PBEsol predicts that the orthorhombic cobalt phosphosulphide (100) surface [Pmn21, orthorhombic] (13.4 Å film) has a work function of 5.02 eV.